crystal  symmetry  case  method  heat of formation [eV per atom]  lab value
rhombohedral LaInSe2  No. 166  -  r2SCAN+rVV10  -1.5  -
monoclinic Zn3Sn(CN2)4  No. 5  -  r2SCAN  0.0  -
rhombohedral YIn2O2  No. 166  -  r2SCAN  -2.1  -
epsilon-iron monosilicide  No. 198  spin-restricted  r2SCAN  -0.3  FeSi (P213): formation enthalpy = -75 kJ/mol
rhombohedral silicon monotelluride  No. 160  -  rev-vdW-DF2  0.2  -
triclinic BiSiAsO5  No. 2  -  r2SCAN  -1.9  -
monoclinic SrIr3O6  No. 12  -  r2SCAN  -1.2  -
La3BN  Pnma  -  r2SCAN  -0.6  -